Compound, Symmetry, Method, Remark, Mixing enthalpy with respect to P-6m2 MgNi6As4 and P-6m2 MgNi6P4 [meV per atom]
MgNi6As2P2, "Amm2, orthorhombic", LAK, doubtful: it includes the strain energy of another functional's geometry, -4.765